RPBE run on Ni₂FeMn (Pmmm, orthorhombic) finished: net moment = 1.9 μB per atom
PET-OMAD-S (machine-learned potential) run on Zn₅SSe₃Te (Imm2, orthorhombic) finished: bulk modulus = 62 GPa
PBEsol run on MgCaAsCl (Pmm2, orthorhombic) finished: volume = 24 Å³ per atom
PET-OMAD-S (machine-learned potential) run on In₂ScYN₄ (Pm, monoclinic) finished: volume = 13 Å³ per atom
PBE run on NbLiO₃ (P4/mbm, tetragonal) finished: energy of formation = -2.5 eV per atom [experimental value: NbLiO3 (hexagonal, R3c): formation enthalpy -1365.2 kJ/mol (298 K)]
PBEsol run on Al₄N₃P (P3m1, trigonal) finished: lowest optical phonon at the zone centre (negative if imaginary) = 97.92 cm⁻¹
r2SCAN+D3(BJ) run on TaPI (P3m1) finished: volume = 23 Å³ per atom
PBEsol run on MoTi₂NbN₄ (P4/mmm, tetragonal) finished: volume = 10 Å³ per atom